Calculated properties

Q: What does HSE06 ΔSCF give for an N atom (bonded to 4 Ga at 1.94 to 1.98 Å; 5.1 Å from the defect's centre; 1.6 Å into the GaN from the interface at the Ga face (0001) of GaN) at an N vacancy (charge +1; 3.5 Å into the Al0.25Ga0.75N from the interface at the Ga face (0001) of GaN) in a stack of Al₀.₂₅Ga₀.₇₅N grown pseudomorphically on GaN(0001) (remark: atoms' shifts narrowly missed their lab check; one small model of the interface; the alloy is an ordered stand-in)?
A: The change in the same atom's N 1s binding energy on introducing the defect is 0.35 eV.

Task: estimate the RPBE ΔSCF on r2SCAN+rVV10 geometries result for an N atom (bonded to 2 C and Zr, and to Si of the surface; one of 2 alike) of intact adsorbed Zr(NEtMe)4 on bare NiSi (010) substrate (Pnma axes, b < a, c) (0.44 nm⁻² coverage) (remark: not checked against measurements; the thin slab distorts; the surface is metastable, as it has a lower form; partly dissociated, with a bond stretched by over 18%).
Answer: core-level N 1s binding-energy shift (relative to N bonded to 2 C and Zr in gaseous Zr(NEtMe)4, after adding the adsorbate-free surface's work function) 0.84 eV

Task: estimate the PBEsol ΔSCF on r2SCAN+rVV10 geometries result for an N atom (in C4H13N2Si; bonded to 2 C and Si; accepting an H bond from O) of the adsorbed product of the step O-H* + SiH(NMe2)3 → O-SiH(NMe2)2* + HNMe2 on hydroxylated anatase TiO₂(001) slab with 4.7 terminally bound OH per nm² of surface (0.78 nm⁻² coverage) (remark: not checked against measurements; the real surface's full reconstruction is left out; the product may have lower forms).
Answer: chemical shift ΔE_b of the N 1s core level relative to N with 2 C and one Si as bonded neighbours in an isolated HSi(NMe2)3 molecule 0.59 eV

Task: estimate the HSE06 ΔSCF result for an N atom (bonded to 3 Si at 1.64 to 1.70 Å; 4.6 Å from the defect's centre; 3.7 Å into the amorphous Si3N4 from the interface at the N face (000-1) of Al0.25Ga0.75N) at an N vacancy (charge +1; 0.8 Å into the Al0.25Ga0.75N from the interface at the N face (000-1) of Al0.25Ga0.75N) in a stack of Si₃N₄/Al₀.₂₅Ga₀.₇₅N structure with polar interfaces (remark: atoms' shifts narrowly missed their lab check; one small model of the interface; includes this model's interface dipole).
Answer: N 1s CLS vs. the mean BE in the defect-free Al₀.₂₅Ga₀.₇₅N interior 0.01 eV

Q: What does r2SCAN ΔSCF give for a scandium atom occupying a gallium lattice site neighboring a germanium atom occupying a gallium lattice site in GaN (charge +1, atom: N with 1 Ge at 1.86 Å, 2 Ga at 1.97 to 1.98 Å and 1 Sc at 2.10 Å, 1.9 Å from the defect) (remark: such values missed their lab check)?
A: The N 1s binding energy shift with respect to the pristine bulk is 0.56 eV, the N 1s initial-state CLS vs. defect-free bulk is 0.50 eV and the screening contribution to the N 1s binding-energy shift with respect to the pristine crystal is 0.06 eV.

Task: estimate the r2SCAN ΔSCF on r2SCAN+rVV10 geometries result for an N atom (in C12H29N3Ta; bonded to C and Ta) of the adsorbed product of the step N-H* + Ta(NtBu)(NEt2)3 → N-Ta(NtBu)(NEt2)2* + HNEt2 on β-Si3N4(0001) with 6.0 NH2 and 6.0 NH per nm² (coverage 0.67 per nm²) (remark: not checked against measurements; the product may have lower forms).
Answer: core-level N 1s binding-energy shift (relative to N bonded to C and Ta in gaseous Ta(NtBu)(NEt2)3) -0.78 eV, initial-state part of the N 1s shift (relative to N bonded to C and Ta in gaseous Ta(NtBu)(NEt2)3) 0.01 eV and final-state (screening) part of the N 1s shift (relative to N bonded to C and Ta in gaseous Ta(NtBu)(NEt2)3) -0.79 eV

Q: What does r2SCAN ΔSCF on r2SCAN+rVV10 geometries give for an N atom (in C4H13HfN2O; bonded to 2 C and Hf, and to Ga of the surface) of the adsorbed product of the step O-Hf(NMe2)3* + H2O → O-Hf(NMe2)2(OH)* + HNMe2 (earlier: Hf(NMe2)4 binds at O-H and loses NMe2 as HNMe2) on non-crystalline InGaZnO₄ carrying 6.9 OH per nm² of surface (0.86 nm⁻² coverage) (remark: not checked against measurements; one small patch, and a learned potential made the glass; the surface is metastable, as it has a lower form; the product may have lower forms)?
A: The N 1s core-electron binding energy shift (ΔCEBE) relative to N coordinated by 2 C and one Hf in the free TDMAH molecule is 0.64 eV, the initial-state term of ΔE_B(N 1s), referenced to N coordinated to 2 C and Hf in the free Hf(NMe₂)₄ molecule is 1.51 eV and the ΔBE_final-state(N 1s) vs. N bonded to 2 C and Hf in Hf(NMe2)4(g) is -0.87 eV.

Q: What does RPBE ΔSCF on r2SCAN+rVV10 geometries give for an N atom (in H3N2; bonded to H and N, and to 2 Cu of the surface) of the adsorbed product of the step N2H4 → NHNH2* + H* (N2H4 dissociates at a bond to H) on clean Cu(111) surface (1.14 nm⁻² coverage) (remark: not checked against measurements; the product may have lower forms)?
A: The N 1s binding energy shift with respect to N bound to 2 H and another N in gaseous N₂H₄ (adsorbate-free surface's work function added) is -2.68 eV.

Q: What does r2SCAN ΔSCF on r2SCAN+rVV10 geometries give for an N atom (in NH; bonded to H, and to 2 Ge of the surface) of reacted NH (inserted into a surface Ge-Ge bond) on bare Ge(100), with buckled dimers (p(2×2)) (coverage 0.78 per nm²) (remark: not checked against measurements; other products may be lower)?
A: The nitrogen 1s core-electron binding energy shift (ΔCEBE) from N bonded to 3 H in gaseous NH₃ is -3.66 eV, the initial-state contribution to the N 1s core-level shift relative to N bonded to 3 H in gas-phase NH₃ is 1.01 eV and the final-state term of ΔBE(N 1s) vs. gas-phase NH₃ (reference N bonded to 3 H) is -4.67 eV.

Task: estimate the r2SCAN ΔSCF on r2SCAN+rVV10 geometries result for an N atom (in C8H24N4Ta; bonded to 2 C and Ta; one of 2 alike) of the adsorbed product of the step O-H* + Ta(NMe2)5 → O-Ta(NMe2)4* + HNMe2 on hydroxyl-covered monoclinic ZrO₂(001) with a bridging OH density of 7.5 × 10¹⁴ cm⁻² (0.93 nm⁻² coverage) (remark: not checked against measurements; the product may have lower forms).
Answer: ΔBE(N 1s) referenced to N with 2 C neighbors and one Ta neighbor in gaseous Ta(NMe2)5, 5-atom average -0.14 eV, initial-state N 1s chemical shift relative to N bonded to 2 C and Ta in gaseous PDMAT, averaged over 5 such sites 0.89 eV and screening contribution to the N 1s binding-energy shift relative to N bonded to 2 C and Ta in pentakis(dimethylamido)tantalum vapour, averaged over 5 such atoms -1.03 eV

Task: estimate the PBEsol ΔSCF on HSE06 geometries result for an N atom (bonded to 3 Si at 1.71 to 1.76 Å; 3.6 Å from the defect's centre; 5.3 Å into the amorphous Si3N4 from the interface at the N face (000-1) of GaN) at an N vacancy (charge -1; 3.7 Å into the amorphous Si3N4 from the interface at the Ga face (0001) of GaN) in a stack of Si₃N₄/GaN structure with polar interfaces (remark: atoms' shifts narrowly missed their lab check; one small model of the interface; includes a wider rearrangement of the stack; atoms move off their sites; a lower structure may be missing; includes this model's interface dipole).
Answer: N 1s CLS vs. the mean BE in the defect-free GaN interior -0.35 eV, N 1s initial-state shift with respect to the average binding energy in the interior of the GaN without the defect -1.20 eV and N 1s CLS, final-state term (zero at the mean line inside defect-free GaN) 0.85 eV

Q: What does r2SCAN ΔSCF on r2SCAN+rVV10 geometries give for an N atom (in C6H18HfN3; bonded to 2 C and Hf, and to Ti of the surface; one of 2 alike) of reacted HfCp(NMe2)3 (split into C6H18HfN3 (on Si and Ti) and C5H5 (on Ti)) on clean C54-TiSi₂(001) (0.64 nm⁻² coverage) (remark: not checked against measurements; the thin slab distorts; the surface is metastable, as it has a lower form; other products may be lower)?
A: The core-level N 1s binding-energy shift (relative to N bonded to 2 C and Hf in gaseous HfCp(NMe2)3, a mean over 3 such atoms, after adding the adsorbate-free surface's work function) is -0.73 eV, the initial-state part of the N 1s shift (relative to N bonded to 2 C and Hf in gaseous HfCp(NMe2)3, a mean over 3 such atoms, after adding the adsorbate-free surface's work function) is 1.28 eV and the final-state (screening) part of the N 1s shift (relative to N bonded to 2 C and Hf in gaseous HfCp(NMe2)3, a mean over 3 such atoms, after adding the adsorbate-free surface's work function) is -2.01 eV.

Task: estimate the HSE06 ΔSCF result for an N atom (bonded to 4 Ga at 1.90 to 2.00 Å; 2.5 Å from the defect's centre; 1.6 Å into the GaN from the interface at the Ga face (0001) of GaN) at interstitial H (charge -1; 0.1 Å into the amorphous Al2O3 from the interface at the Ga face (0001) of GaN) in a stack of Al2O3 on GaN(0001) (remark: atoms' shifts narrowly missed their lab check; one small model of the interface; the glass has partly ordered).
Answer: change in the same atom's N 1s binding energy on introducing the defect -0.98 eV

Q: What does RPBE ΔSCF on r2SCAN+rVV10 geometries give for an N atom (in C12H30HfN3; bonded to 2 C and Hf; one of 3 alike) of reacted Hf(NEt2)4 (split into C12H30HfN3 (on O) and C4H10N (on Mo)) on Mo(110), with half a layer of O in threefold hollows (2×1) (coverage 0.55 per nm²) (remark: not checked against measurements; other products may be lower)?
A: The core-level N 1s binding-energy shift (relative to N bonded to 2 C and Hf in gaseous Hf(NEt2)4, after adding the adsorbate-free surface's work function) is -0.09 eV.

Task: estimate the HSE06 ΔSCF on r2SCAN+rVV10 geometries result for an N atom (bonded to 2 C, and to Hf of the surface) of intact adsorbed pyridine on fluorinated (001)-oriented m-HfO₂ slab with 7.6 bridge-bonded F atoms per nm² (0.95 nm⁻² coverage) (remark: not checked against measurements; one of several forms of this termination; the surface is metastable, as it has a lower form).
Answer: core-level binding-energy shift of N 1s with respect to N bonded to 2 C in pyridine vapor 1.06 eV

Task: estimate the PBEsol ΔSCF on r2SCAN+rVV10 geometries result for an N atom (bonded to 2 H and N, and to Ga of the surface) of intact adsorbed N2H4 on bare GaAs(110) surface (0.74 nm⁻² coverage) (remark: not checked against measurements).
Answer: N 1s XPS chemical shift referenced to the N atom bonded to N and 2 H in the free N₂H₄ molecule -0.28 eV

Task: estimate the PBEsol ΔSCF on r2SCAN+rVV10 geometries result for an N atom (in a molecule with no bond to the surface; bonded to C and N; accepting an H bond from O) of intact adsorbed 1,2,4-triazole on Si(100)-(2×1):H,OH with one of each on every dimer and all OH along the same edge of the row (0.85 nm⁻² coverage) (remark: not checked against measurements; the surface is metastable, as it has a lower form).
Answer: core-level N 1s binding-energy shift (relative to N bonded to C and N in gaseous triazole) -1.17 eV

Task: estimate the PBEsol ΔSCF on HSE06 geometries result for an N atom (bonded to 2 Al at 1.87 to 1.89 Å and 2 Ga at 1.95 to 1.99 Å; 3.3 Å from the defect's centre; 4.1 Å into the Al0.25Ga0.75N from the interface at the Ga face (0001) of Al0.25Ga0.75N) at an N vacancy (charge -1; 4.0 Å into the Al0.25Ga0.75N from the interface at the Ga face (0001) of Al0.25Ga0.75N) in a stack of Al₂O₃ on (0001) Al₀.₂₅Ga₀.₇₅N (remark: atoms' shifts narrowly missed their lab check; one small model of the interface; the glass has partly ordered).
Answer: change in the same atom's N 1s binding energy on introducing the defect -0.73 eV, ΔE_B^initial(N 1s) vs. the same atom without the defect -0.53 eV and ΔE_B^final(N 1s), screening term only, vs. the same atom without the defect -0.20 eV

Task: estimate the PBEsol ΔSCF on r2SCAN+rVV10 geometries result for an N atom (in C2H6N; bonded to H and 2 C, and to Al of the surface) of reacted Sn(NMe2)4 (split into C4H12N2Sn (on Al and N), C2H6N (on Al and N) and C2H6N (on Al)) on bare AlN(101̄0) surface (0.59 nm⁻² coverage) (remark: not checked against measurements; other products may be lower).
Answer: XPS chemical shift of N 1s relative to nitrogen bonded to 2 C and Sn in gaseous tetrakis(dimethylamino)tin 1.81 eV

Task: estimate the r2SCAN ΔSCF on r2SCAN+rVV10 geometries result for an N atom (in C2H6N; bonded to 2 C, and to Si of the surface) of reacted Ta(NMe2)5 (split into C8H24N4Ta (on O) and C2H6N (on Si)) on dried non-crystalline SiO₂ with strained, surface-exposed Si and free OH at an areal density of 1.4 nm⁻² (0.69 nm⁻² coverage) (remark: not checked against measurements; one small patch, and a learned potential made the glass; the surface is metastable, as it has a lower form; other products may be lower).
Answer: ΔBE(N 1s) referenced to N with 2 C neighbors and one Ta neighbor in gaseous Ta(NMe2)5, 5-atom average 1.61 eV, initial-state N 1s chemical shift relative to N bonded to 2 C and Ta in gaseous PDMAT, averaged over 5 such sites 1.49 eV and screening contribution to the N 1s binding-energy shift relative to N bonded to 2 C and Ta in pentakis(dimethylamido)tantalum vapour, averaged over 5 such atoms 0.12 eV

Task: estimate the r2SCAN ΔSCF on r2SCAN+rVV10 geometries result for an N atom (in C4H10NSi; bonded to 2 C and Si) of reacted SiH3(NEt2) (split into C4H10NSi (on Rh) and 3 × H (on Rh)) on bare Rh(111) (coverage 1.01 per nm²) (remark: not checked against measurements; other products may be lower).
Answer: core-level N 1s binding-energy shift (relative to N bonded to 2 C and Si in gaseous SiH3(NEt2), after adding the adsorbate-free surface's work function) -0.77 eV, initial-state part of the N 1s shift (relative to N bonded to 2 C and Si in gaseous SiH3(NEt2), after adding the adsorbate-free surface's work function) 1.56 eV and final-state (screening) part of the N 1s shift (relative to N bonded to 2 C and Si in gaseous SiH3(NEt2), after adding the adsorbate-free surface's work function) -2.33 eV

Task: estimate the HSE06 ΔSCF on r2SCAN geometries result for a zirconium atom occupying a lanthanum lattice site neighboring a nitrogen atom occupying an oxygen lattice site in hexagonal La₂O₃ in P3̄m1, trigonal (charge 0, on the O site with 4 La at 2.37 to 2.45 Å, atom: N with 1 Zr at 1.97 Å and 3 La at 2.39 Å, part of the defect) (remark: such values missed their lab check).
Answer: N 1s core-level shift with respect to N_O in the -1 charge state 0.88 eV

Q: What does PBEsol ΔSCF on r2SCAN+rVV10 geometries give for an N atom (in C12H31MoN4, which has no bond to the surface; bonded to H, 2 C and Mo) of reacted Mo(NtBu)2(NMe2)2 (turned into C12H31MoN4 (with H from the slab, with no bond to the surface)) on Ru(0001) with one fcc-bound H atom per top-layer Ru atom (0.63 nm⁻² coverage) (remark: not checked against measurements; other products may be lower; a charge-transfer final state, so the main line may lie higher)?
A: The core-level N 1s binding-energy shift (relative to N bonded to 2 C and Mo in gaseous Mo(NtBu)2(NMe2)2, after adding the adsorbate-free surface's work function) is 2.53 eV.

Task: estimate the PBEsol ΔSCF on r2SCAN+rVV10 geometries result for an N atom (bonded to H and 2 C, and to Ir of the surface) of intact adsorbed HNEt2 on clean Ir(111) surface (0.98 nm⁻² coverage) (remark: not checked against measurements).
Answer: core-level N 1s binding-energy shift (relative to N bonded to H and 2 C in gaseous HNEt2, after adding the adsorbate-free surface's work function) 0.81 eV

Q: What does PBEsol ΔSCF on r2SCAN+rVV10 geometries give for an N atom (in C8H24HfN4; bonded to 2 C and Hf; one of 3 alike) of reacted Hf(NMe2)4 (turned into C8H24ClHfN4 (with Cl from the slab, on Si)) on Si₀.₅Ge₀.₅(100)-2×1 with 1 ML of Cl (one on every dimer atom) (0.82 nm⁻² coverage) (remark: not checked against measurements; one random arrangement of the alloy; other products may be lower)?
A: The N 1s core-electron binding energy shift (ΔCEBE) relative to N coordinated by 2 C and one Hf in the free TDMAH molecule is -0.20 eV.

Q: What does r2SCAN ΔSCF on HSE06 geometries give for an N atom (bonded to 1 H at 1.01 Å, 1 P at 1.70 Å and 1 Si at 1.73 Å; bonded to the added P; 0.5 Å into the amorphous Si3N4 from the interface) at a Si dangling bond (backed by three N) with P in place of the Si (charge 0; 2.1 Å into the amorphous Si3N4 from the interface) in a stack of SiO₂ on the Si₃N₄ substrate (remark: atoms' shifts narrowly missed their lab check; one small model of the interface)?
A: The ΔBE(N 1s) vs. the interior mean of defect-free amorphous Si₃N₄ is 1.13 eV.